Calculated properties

| formula | space group | system | method | remark | result |
|---|---|---|---|---|---|
| monoclinic gallium oxide | - | Cl–Li complex (Cl_O–Li_Ga), charge -1, Ga position with CN 4 and d(Ga–O) = 1.84–1.87 Å, plus O position with CN 3 and d(O–Ga) = 1.84–1.94 Å | r2SCAN | - | Bader charge of O (mean over 3 atoms 2.2 Å from the defect's centre) -1.32 e; Bader charge of Ga (mean over 2 atoms 3.0 Å from the defect's centre) 1.91 e; Bader charge of Ga (mean over 2 atoms 3.1 Å from the defect's centre) 1.95 e; Bader charge of O (mean over 2 atoms 3.1 Å from the defect's centre) -1.30 e; Bader charge of Ga (mean over 2 atoms 3.6 Å from the defect's centre) 1.98 e; Bader charge of Ga (one atom 3.7 Å from the defect's centre) 1.99 e |
| silanol-terminated SiO2 (α-cristobalite, (101) face) with 4.9 single ≡Si–OH sites per nm² | - | O atom (in a molecule with no bond to the surface; bonded to C and Ni; one of 4 alike) of intact adsorbed Ni(acac)2, θ = 0.61 nm⁻² | r2SCAN on r2SCAN+rVV10 geometries | - | Bader charge of O (ground state) -1.12 e; Bader charge of O (with the core hole, counting its charge) -0.70 e; adsorbate's gain of Bader electrons with the core hole (which overstates the charge transfer) 0.07; range of the initial-state O 1s shifts over the like atoms (highest less lowest) 0.09 eV |
| hydroxylated α-Al2O3(1-102), with 4.1 terminal OH and 4.1 bridging OH per nm² | - | surface O atom (bonded to H and 3 Al; donating an H bond to O; 1.4 Å below the adsorbate-free surface's top heavy atom) beside reacted acetylacetone (enol) (split into C5H7O2 (on Al) and H (on O)), coverage 0.82 per nm² | r2SCAN on r2SCAN+rVV10 geometries | other products may be lower | Bader charge of O (ground state) -1.55 e; Bader charge of O (with the core hole, counting its charge) -0.92 e |
| pristine Ir(111) | - | O atom (in O3Ru; bonded to Ru, and to Ir of the surface; one of 2 alike) of the adsorbed product of the step RuO4 → RuO3* + O*, θ = 0.98 nm⁻² | r2SCAN on r2SCAN+rVV10 geometries | the product may have lower forms | Bader charge of O (ground state) -0.74 e; Bader charge of O (with the core hole, counting its charge) -0.58 e; adsorbate's gain of Bader electrons with the core hole (which overstates the charge transfer) 0.86 |
| monoclinic HfO2 | P21/c | S on O's site next to Zr on Hf's site, charge +2, on the O site with 3 Hf at 2.04 to 2.14 Å | r2SCAN | - | Bader charge of O (one atom 4.8 Å from the defect's centre) -1.33 e; Bader charge of O (one atom 4.9 Å from the defect's centre) -1.33 e |
| monoclinic HfO2(010) sandwiched between W(110) electrodes | - | O atom (bonded to 1 Si at 1.86 Å and 3 W at 2.09 to 2.31 Å; bonded to the added Si; 1.4 Å outside the electrode's outer plane) at Si on Hf's site (2.8 Å into the monoclinic HfO2(010) from the electrode's outer plane) in a stack | r2SCAN | one small model of the interface; includes a wider rearrangement of the stack; atoms move off their sites | Bader charge of O (ground state) -1.38 e |
| pristine Cu2O(111) | - | surface O atom (bonded to 3 Cu, and to Si of the adsorbate; level with the adsorbate-free surface's top heavy atom) beside reacted SiHCl3 (split into Cl2HSi (on Cu and O) and Cl (on Cu)), θ = 0.81 nm⁻² | r2SCAN on r2SCAN+rVV10 geometries | another termination may be more stable; the surface is metastable, as it has a lower form; includes a rearrangement of the slab; other products may be lower | Bader charge of O (ground state) -1.43 e; Bader charge of O (with the core hole, counting its charge) -0.90 e |
| H-terminated Si(110) (one H per top-layer Si atom) | - | O atom (in CH3O2; bonded to H and C) of reacted HCOOH (turned into CH3O2 (with H from the slab, on Si)), θ = 0.80 nm⁻² | r2SCAN on r2SCAN+rVV10 geometries | other products may be lower | Bader charge of O (ground state) -1.22 e; Bader charge of O (with the core hole, counting its charge) -0.72 e; adsorbate's gain of Bader electrons with the core hole (which overstates the charge transfer) 0.14 |
| bixbyite indium oxide | Ia-3 | N–Ti complex (N_O–Ti_In), charge state +2, at the In site coordinated by 6 O at 2.13–2.23 Å | r2SCAN | - | Bader charge of O (one atom 1.5 Å from the defect's centre) -0.89 e; Bader charge of O (one atom 2.3 Å from the defect's centre) -1.27 e; Bader charge of O (one atom 2.4 Å from the defect's centre) -1.27 e; Bader charge of O (one atom 2.5 Å from the defect's centre) -1.27 e; Bader charge of O (one atom 2.8 Å from the defect's centre) -1.28 e; Bader charge of In (mean over 3 atoms 3.1 Å from the defect's centre) 1.90 e |
| MgO | Fm-3m | B on Mg's site next to Na on Mg's site, charge 0 | r2SCAN | - | Bader charge of O (mean over 2 atoms 1.4 Å from the defect's centre) -1.66 e; Bader charge of O (one atom 2.2 Å from the defect's centre) -1.65 e; Bader charge of O (one atom 2.4 Å from the defect's centre) -1.68 e; Bader charge of Mg (mean over 2 atoms 2.5 Å from the defect's centre) 1.67 e; Bader charge of O (one atom 2.7 Å from the defect's centre) -1.65 e; Bader charge of O (mean over 3 atoms 3.1 Å from the defect's centre) -1.65 e |
| monoclinic zirconia | - | Ta–vacancy complex (Ta_Zr–V_O), charge state +1, at the O site coordinated by 4 Zr at 2.15–2.27 Å | r2SCAN | the vacancy's electrons may be shared out unevenly | Bader charge of O (one atom 3.5 Å from the defect's centre) -1.30 e; Bader charge of Zr (one atom 3.8 Å from the defect's centre) 2.67 e; Bader charge of O (one atom 3.9 Å from the defect's centre) -1.31 e; Bader charge of O (one atom 4.0 Å from the defect's centre) -1.30 e; Bader charge of Zr (one atom 4.1 Å from the defect's centre) 2.67 e |
| A-type lanthanum oxide | - | Ge–Ge complex (Ge_La–Ge_La), charge state -2, at the O site coordinated by 4 La at 2.37–2.45 Å | r2SCAN | - | Bader charge of O (one atom 1.0 Å from the defect's centre) -1.35 e; Bader charge of La (one atom 2.2 Å from the defect's centre) 2.10 e; Bader charge of O (one atom 2.6 Å from the defect's centre) -1.37 e; Bader charge of O (one atom 2.8 Å from the defect's centre) -1.38 e; Bader charge of O (one atom 3.0 Å from the defect's centre) -1.37 e; Bader charge of O (one atom 3.2 Å from the defect's centre) -1.34 e |
| ordered Hf0.5Zr0.5O2 | Pc | La–H complex (La_Zr–H_i), polar o-phase, (001) planes stacked Hf/Zr/Hf/Zr, q = 0 | r2SCAN | - | Bader charge of O (one atom 1.2 Å from the defect's centre) -1.34 e; Bader charge of O (one atom 2.1 Å from the defect's centre) -1.35 e; Bader charge of O (one atom 2.3 Å from the defect's centre) -1.33 e; Bader charge of O (one atom 2.5 Å from the defect's centre) -1.30 e; Bader charge of Hf (one atom 2.7 Å from the defect's centre) 2.64 e; Bader charge of O (one atom 2.8 Å from the defect's centre) -1.31 e |
| cubic yttrium oxide | Ia-3 | Hf–vacancy complex (Hf_Y–V_O), charge +1, on the Y site with 6 O at 2.25 to 2.33 Å, atom: O with 1 Hf at 2.09 Å and 3 Y at 2.30 to 2.37 Å, 2.1 Å from the defect | r2SCAN | the vacancy's electrons may be shared out unevenly | Bader charge of O (ground state) -1.43 e; change in the Bader charge of O (from the perfect crystal) 0.04 e |
| clean β-Si3N4(10-10) surface | - | O atom (bonded to H and C, and to Si of the surface) of intact adsorbed MeOH, θ = 0.76 nm⁻² | r2SCAN on r2SCAN+rVV10 geometries | - | Bader charge of O (ground state) -1.38 e; Bader charge of O (with the core hole, counting its charge) -0.85 e; adsorbate's gain of Bader electrons with the core hole (which overstates the charge transfer) 0.17 |
| pristine Cu(111) | - | O atom (bonded to P, and to Cu of the surface) of intact adsorbed BuPO3H2, θ = 0.67 nm⁻² | r2SCAN on r2SCAN+rVV10 geometries | - | Bader charge of O (ground state) -1.47 e; Bader charge of O (with the core hole, counting its charge) -0.87 e; adsorbate's gain of Bader electrons with the core hole (which overstates the charge transfer) 0.31 |
| (3OH + H2O)/AlN(0001) with one adsorbate on each top-layer Al | - | surface O atom (bonded to Al, and to Si of the adsorbate; level with the adsorbate-free surface's top heavy atom) beside intact adsorbed SiH2Cl2, θ = 1.00 nm⁻² | r2SCAN on r2SCAN+rVV10 geometries | the slab has an unscreened polarization field; the surface is metastable, as it has a lower form; at best metastable, as a reacted form is lower; a bond of the surface opens | Bader charge of O (ground state) -1.65 e; Bader charge of O (with the core hole, counting its charge) -0.93 e |
| amorphous Ta2O5 with 4.7 OH per nm² | - | surface O atom (bonded to 2 Ta, and to Ta of the adsorbate; 1.9 Å below the adsorbate-free surface's top heavy atom) beside the adsorbed product of the step O-H* + O-Ta(NMe2)4* → (O)2Ta(NMe2)3* + HNMe2 (earlier: Ta(NMe2)5 binds at O-H and loses NMe2 as HNMe2), coverage 0.79 per nm² | r2SCAN on r2SCAN+rVV10 geometries | one small patch, and a learned potential made the glass; the surface is metastable, as it has a lower form; the product may have lower forms | Bader charge of O (ground state) -1.26 e; Bader charge of O (with the core hole, counting its charge) -0.78 e |
| bixbyite scandium oxide | - | F–N complex (F_O–N_O), defect charge of 0 | r2SCAN | - | Bader charge of O (one atom 4.9 Å from the defect's centre) -1.37 e; Bader charge of O (one atom 5.1 Å from the defect's centre) -1.37 e |
| bare Si0.5Ge0.5(100), with buckled dimers (p(2×2)) | - | O atom (bonded to H and O, and to Si of the surface) of intact adsorbed H2O2, coverage 0.82 per nm² | r2SCAN on r2SCAN+rVV10 geometries | one random arrangement of the alloy; at best metastable, as a reacted form is lower | Bader charge of O (ground state) -0.83 e |
| TaN | P-6m2 | cleavage through a sheet of interstitial O in the (10-10) plane, WC-type structure, 2.95 O per nm² or 1 per 4 primitive cells of the plane, neutral cell, cut between atomic planes 1.70 Å apart, with N outermost on one side and Ta on the other, with O on the relaxed surface after cleaving, on the side cut with Ta outermost | r2SCAN | r2SCAN probably overstates the clean faces' magnetism | Bader charge of O -0.93 e; shortest O-Ta distance 1.724 Å; height of O above the outermost host atom 1.72 Å |
| hydroxylated wurtzite ZnO(0001) (5.6 bridging OH/nm²) | - | O atom (in HOZn; bonded to H and Zn, and to Zn of the surface) of the adsorbed product of the step O-ZnEt* + OH → O-Zn(OH)* + Et (earlier: ZnEt2 binds at O-H and loses Et as C2H6), θ = 0.92 nm⁻² | r2SCAN on r2SCAN+rVV10 geometries | the slab has an unscreened polarization field; the product may have lower forms | Bader charge of O (ground state) -1.28 e; Bader charge of O (with the core hole, counting its charge) -0.82 e; adsorbate's gain of Bader electrons with the core hole (which overstates the charge transfer) 0.31 |